Calculated properties

3C-SiC in F-43m, Ru on Si's site, 3C polytype, charge +1, spin 1/2, about D2d symmetry, nucleus: C with 4 Si at 1.88 to 1.89 Å, 4.75 Å from the atom with the most spin, mean of 4 alike
functional: PBEsol on HSE06 geometries
¹³C Fermi contact term a: 3.51 MHz
b(¹³C) (where A∥ = a + 2b): 1.04 MHz
spin density integrated over the atom's Voronoi cell: 0.009 electrons